Simulation summary

Formula & Symmetry & Functional & Electron effective mass [m₀] \\
\hline
barium yttrium oxide & Fd$\bar{3}$m & HSE06 & 0.46 \\
Ag1 Au1 B1 In1 S4 & I$\bar{4}$ & PBEsol+D3(BJ) & 0.11 \\
As1 In3 S2 Se4 & Cm & rVV10 & 0.14 \\
Br4 Cl2 Cs1 Rb5 & C2/m & vdW-DF2 & 0.38 \\